Calculations on ordered Ge0.5Si0.5O2 (space group P63) (P3 ordered phase, 100% dissimilar pairs) with PBE yield a relative energy E_rel (reference: P321 ordering) of 9.698 meV atom⁻¹.